Calculated properties

crystal; symmetry; method; result
TiRb₂Cl₄; I4/mmm; r2SCAN+U+rVV10; "conduction-band density-of-states effective mass 3.5 m₀; N_c at room temperature 1.6e+20 cm^-3; energy offset of the next same-spin conduction band 0.68 eV; effective mass of a hole (m*_h) 5.3 m₀; density of states effective mass of holes 6.6 m₀; effective valence band density of states (300 K) 4.2e+20 cm^-3"
Np₂AgRb₃O₉; P3̄m1; DFT (r2SCAN); "conduction-band density-of-states effective mass 31 m₀; N_c at room temperature 4.4e+21 cm^-3; spacing of the two lowest CBs 0.00 eV; effective mass of a hole (m*_h) 4.0 m₀; density of states effective mass of holes 6.6 m₀; effective valence band density of states (300 K) 4.2e+20 cm^-3"
TlKRb₂F₄; P2/m; DFT (r2SCAN); "conduction-band density-of-states effective mass 0.73 m₀; N_c at room temperature 1.6e+19 cm^-3; spacing of the two lowest CBs 0.91 eV; effective mass of a hole (m*_h) 3.4 m₀; density of states effective mass of holes 4.9 m₀; effective valence band density of states (300 K) 2.7e+20 cm^-3"
AlTlGeO₄; P31c; DFT (r2SCAN); "conduction-band density-of-states effective mass 1.7 m₀; N_c at room temperature 5.4e+19 cm^-3; spacing of the two lowest CBs 1.02 eV; effective mass of a hole (m*_h) 2.5 m₀; density of states effective mass of holes 4.6 m₀; effective valence band density of states (300 K) 2.5e+20 cm^-3"
PuCaNa₂Br₈; P2/m; r2SCAN+rVV10; "conduction-band density-of-states effective mass 8.8 m₀; N_c at room temperature 6.5e+20 cm^-3; energy offset of the next same-spin conduction band 0.02 eV; exchange splitting between the conduction band minima of the two spin channels 1.24 eV; effective mass of a hole (m*_h) 12 m₀; density of states effective mass of holes 6.9 m₀"
BeEuRbF₆; P2₁/m; DFT (r2SCAN); "conduction-band density-of-states effective mass 36 m₀; N_c at room temperature 5.4e+21 cm^-3; energy offset of the next same-spin conduction band 3.73 eV; separation of the two highest valence bands in the VBM spin channel 0.01 eV"
UAgTlS₃; Cmcm; r2SCAN+rVV10; "conduction-band density-of-states effective mass 5.6 m₀; N_c at room temperature 3.4e+20 cm^-3; energy offset of the next same-spin conduction band 0.00 eV; exchange splitting between the conduction band minima of the two spin channels 0.64 eV; effective mass of a hole (m*_h) 3.0 m₀; density of states effective mass of holes 2.0 m₀"
AgK₅P₂; P6₃/mmc; r2SCAN+rVV10; "conduction-band density-of-states effective mass 0.29 m₀; N_c at room temperature 3.9e+18 cm^-3; spacing of the two lowest CBs 0.76 eV; effective mass of a hole (m*_h) 3.5 m₀; density of states effective mass of holes 10 m₀; effective valence band density of states (300 K) 7.9e+20 cm^-3"
CH₈N₄O₄S; P1̄; r2SCAN+rVV10; "conduction-band density-of-states effective mass 13 m₀; N_c at room temperature 1.2e+21 cm^-3; spacing of the two lowest CBs 0.00 eV; effective mass of a hole (m*_h) 14 m₀; density of states effective mass of holes 16 m₀; effective valence band density of states (300 K) 1.5e+21 cm^-3"
Cs3GaP2; P21/c; r2SCAN+rVV10; "conduction-band density-of-states effective mass 0.38 m₀; N_c at room temperature 6e+18 cm^-3; spacing of the two lowest CBs 0.17 eV; effective mass of a hole (m*_h) 5.3 m₀; density of states effective mass of holes 4.2 m₀; effective valence band density of states (300 K) 2.2e+20 cm^-3"
C₁₃H₁₀F₂N₂O₃; P1̄; r2SCAN+rVV10; "conduction-band density-of-states effective mass 5.3 m₀; N_c at room temperature 3.1e+20 cm^-3; spacing of the two lowest CBs 0.05 eV; effective mass of a hole (m*_h) 19 m₀; density of states effective mass of holes 14 m₀; effective valence band density of states (300 K) 1.3e+21 cm^-3"
TiAl₂MnO₆; R3; r2SCAN+U; "conduction-band density-of-states effective mass 21 m₀; N_c at room temperature 2.4e+21 cm^-3; energy offset of the next same-spin conduction band 0.00 eV; effective mass of a hole (m*_h) 7.9 m₀; density of states effective mass of holes 17 m₀; effective valence band density of states (300 K) 1.8e+21 cm^-3"
Tl₅At₂F₃; C2/m; r2SCAN+rVV10; "conduction-band density-of-states effective mass 1.4 m₀; N_c at room temperature 4.2e+19 cm^-3; spacing of the two lowest CBs 0.28 eV; effective mass of a hole (m*_h) 0.50 m₀; density of states effective mass of holes 0.61 m₀; effective valence band density of states (300 K) 1.2e+19 cm^-3"
Na₆Br₅Cl; C2/m; r2SCAN+rVV10; "conduction-band density-of-states effective mass 0.34 m₀; N_c at room temperature 4.9e+18 cm^-3; spacing of the two lowest CBs 1.75 eV; effective mass of a hole (m*_h) 2.7 m₀; density of states effective mass of holes 5.2 m₀; effective valence band density of states (300 K) 2.9e+20 cm^-3"
TaNaO₃; Cmcm; DFT (r2SCAN); "conduction-band density-of-states effective mass 1.2 m₀; N_c at room temperature 3.3e+19 cm^-3; spacing of the two lowest CBs 0.02 eV; effective mass of a hole (m*_h) 1.9 m₀; density of states effective mass of holes 4.5 m₀; effective valence band density of states (300 K) 2.4e+20 cm^-3"
NbAl₃Sr₃Si₂O₁₄; P321; DFT (r2SCAN); "conduction-band density-of-states effective mass 12 m₀; N_c at room temperature 1e+21 cm^-3; spacing of the two lowest CBs 0.00 eV; effective mass of a hole (m*_h) 4.2 m₀; density of states effective mass of holes 12 m₀; effective valence band density of states (300 K) 1e+21 cm^-3"
Mg₂GeO₄; Fddd; DFT (r2SCAN); "conduction-band density-of-states effective mass 0.36 m₀; N_c at room temperature 5.4e+18 cm^-3; spacing of the two lowest CBs 2.91 eV; effective mass of a hole (m*_h) 1.9 m₀; density of states effective mass of holes 4.0 m₀; effective valence band density of states (300 K) 2e+20 cm^-3"
PdKCs₂F₆; I4/mmm; DFT (r2SCAN); "conduction-band density-of-states effective mass 16 m₀; N_c at room temperature 1.6e+21 cm^-3; energy offset of the next same-spin conduction band 0.48 eV; density of states effective mass of holes 23 m₀; effective valence band density of states (300 K) 2.8e+21 cm^-3; separation of the two highest valence bands in the VBM spin channel 1.12 eV"
CH₅O₃P; P2₁/c; r2SCAN+rVV10; "conduction-band density-of-states effective mass 0.54 m₀; N_c at room temperature 1e+19 cm^-3; spacing of the two lowest CBs 0.67 eV; effective mass of a hole (m*_h) 16 m₀; density of states effective mass of holes 10 m₀; effective valence band density of states (300 K) 8e+20 cm^-3"
FeBa₃NaO₆; R3̄c; r2SCAN+U; "conduction-band density-of-states effective mass 21 m₀; N_c at room temperature 2.3e+21 cm^-3; energy offset of the next same-spin conduction band 0.00 eV; effective mass of a hole (m*_h) 5.0 m₀; density of states effective mass of holes 12 m₀; effective valence band density of states (300 K) 1e+21 cm^-3"
CuNaKP; P2₁/m; DFT (r2SCAN); "conduction-band density-of-states effective mass 0.44 m₀; N_c at room temperature 7.3e+18 cm^-3; spacing of the two lowest CBs 0.79 eV; effective mass of a hole (m*_h) 1.6 m₀; density of states effective mass of holes 2.7 m₀; effective valence band density of states (300 K) 1.1e+20 cm^-3"
ThInNaCl₆; P3̄1c; r2SCAN+rVV10; "conduction-band density-of-states effective mass 24 m₀; N_c at room temperature 3e+21 cm^-3; spacing of the two lowest CBs 0.00 eV; effective mass of a hole (m*_h) 1.1 m₀; density of states effective mass of holes 1.1 m₀; effective valence band density of states (300 K) 2.9e+19 cm^-3"
FeK₆F₁₂; R3̄; r2SCAN+U; "conduction-band density-of-states effective mass 5.2 m₀; N_c at room temperature 3e+20 cm^-3; energy offset of the next same-spin conduction band 0.03 eV; density of states effective mass of holes 19 m₀; effective valence band density of states (300 K) 2e+21 cm^-3; separation of the two highest valence bands in the VBM spin channel 0.00 eV"
C₁₀H₁₂N₂O₁₁S₂U; P1̄; r2SCAN+rVV10; "conduction-band density-of-states effective mass 37 m₀; N_c at room temperature 5.8e+21 cm^-3; spacing of the two lowest CBs 0.00 eV; density of states effective mass of holes 23 m₀; effective valence band density of states (300 K) 2.7e+21 cm^-3; energy separation ΔE to the next valence band 0.00 eV"
AuFr₂OH; P2₁/m; r2SCAN+rVV10; "conduction-band density-of-states effective mass 0.93 m₀; N_c at room temperature 2.3e+19 cm^-3; spacing of the two lowest CBs 0.35 eV; effective mass of a hole (m*_h) 1.0 m₀; density of states effective mass of holes 2.0 m₀; effective valence band density of states (300 K) 7.1e+19 cm^-3"
FeVP₂O₈F₂; P1̄; r2SCAN+U; "conduction-band density-of-states effective mass 4.8 m₀; N_c at room temperature 2.6e+20 cm^-3; energy offset of the next same-spin conduction band 0.01 eV; effective mass of a hole (m*_h) 3.6 m₀; density of states effective mass of holes 7.2 m₀; effective valence band density of states (300 K) 4.8e+20 cm^-3"
ZrMnBa₂O₆; Fm3̄m; r2SCAN+U; "conduction-band density-of-states effective mass 8.2 m₀; N_c at room temperature 5.9e+20 cm^-3; energy offset of the next same-spin conduction band 0.00 eV; effective mass of a hole (m*_h) 2.1 m₀; density of states effective mass of holes 6.9 m₀; effective valence band density of states (300 K) 4.6e+20 cm^-3"
Ir₃Sr₂O₈; C2/m; DFT (r2SCAN); "conduction-band density-of-states effective mass 5.4 m₀; N_c at room temperature 3.1e+20 cm^-3; energy offset of the next same-spin conduction band 0.13 eV; effective mass of a hole (m*_h) 3.6 m₀; density of states effective mass of holes 4.8 m₀; effective valence band density of states (300 K) 2.6e+20 cm^-3"
PuLi₈S₆; R3̄; DFT (r2SCAN); "conduction-band density-of-states effective mass 12 m₀; N_c at room temperature 1e+21 cm^-3; energy offset of the next same-spin conduction band 0.16 eV; exchange splitting between the conduction band minima of the two spin channels 1.16 eV; effective mass of a hole (m*_h) 2.1 m₀; density of states effective mass of holes 1.3 m₀"
Fe₂₃O₂₅; P1̄; r2SCAN+U; "conduction-band density-of-states effective mass 21 m₀; N_c at room temperature 2.4e+21 cm^-3; energy offset of the next same-spin conduction band 0.05 eV; exchange splitting between the conduction band minima of the two spin channels 0.01 eV; effective mass of a hole (m*_h) 50 m₀; density of states effective mass of holes 9.9 m₀"
SnGeO₄; Cmmm; DFT (r2SCAN); "conduction-band density-of-states effective mass 0.23 m₀; N_c at room temperature 2.7e+18 cm^-3; spacing of the two lowest CBs 4.60 eV; effective mass of a hole (m*_h) 1.5 m₀; density of states effective mass of holes 1.5 m₀; effective valence band density of states (300 K) 4.4e+19 cm^-3"
ThGaKBr₆; P3̄1c; r2SCAN+rVV10; "conduction-band density-of-states effective mass 28 m₀; N_c at room temperature 3.8e+21 cm^-3; spacing of the two lowest CBs 0.00 eV; effective mass of a hole (m*_h) 26 m₀; density of states effective mass of holes 20 m₀; effective valence band density of states (300 K) 2.3e+21 cm^-3"